Calculated properties

formula & symmetry & case & method & directionally averaged phonon thermal conductivity at 300 K calculated with PBEsol [W/m·K] \\
\hline
Cu1 S2 Sc1 & P3m1 & temperature: 300 & Boltzmann equation in PBEsol & 5.47 \\